First-principles data

| compound | symmetry | system | method | result |
|---|---|---|---|---|
| Mg-In compound Mg2In | P-62m, No. 189 | - | PBEsol | lowest zone-center optical phonon frequency (negative if imaginary) 47.83 cm⁻¹ |
| Zr-Au-Al compound ZrAuAl2 | P4/mmm, No. 123 | - | optB88-vdW | lowest zone-center optical phonon frequency (negative if imaginary) 76.47 cm⁻¹ |
| SrRuP | P4/nmm | -1.6% biaxial strain in the (001) plane | PBEsol | lowest zone-center optical phonon frequency (negative if imaginary) 85.71 cm⁻¹ |
| Au2RbKCs2P2 | Pm, No. 6 | 4 GPa | SevenNet-l3i5 (machine-learned potential) | lowest zone-center optical phonon frequency (negative if imaginary) 50.25 cm⁻¹ |
| GaAl3N4 (gallium aluminum nitride) | P3m1, No. 156 | 10 GPa | r²SCAN | lowest zone-center optical phonon frequency (negative if imaginary) 131.6 cm⁻¹; Tr(κL)/3 at room temperature 195.5 W m-1 K-1; 300 K lattice thermal conductivity (LTC) transverse to the c axis 240.2 W m-1 K-1; lattice contribution to the c-axis thermal conductivity at room temperature 106.3 W m-1 K-1; average κL at room temperature (isotopically pure) 205.1 W m-1 K-1 |
| Rh2LaB2N | I4/mmm, No. 139 | - | PBEsol | lowest zone-center optical phonon frequency (negative if imaginary) 116.7 cm⁻¹; phonon-induced electrical resistivity parallel to the basal plane at room temperature 10.55 μΩ-cm; ρph(300 K) along c 9.584 μΩ-cm; electron-phonon coupling parameter 0.207; electron MFP at room temperature 19.97 nm |
| Mg-Y-Cu-Ni compound Mg3Y6Cu2Ni | Cmmm, No. 65 | - | PBEsol | lowest zone-center optical phonon frequency (negative if imaginary) 61.09 cm⁻¹ |
| Ta-Nb-Sn compound TaNbSn | I4mm, No. 107 | - | PET-OMat-S (machine-learned potential) | lowest zone-center optical phonon frequency (negative if imaginary) 141.0 cm⁻¹ |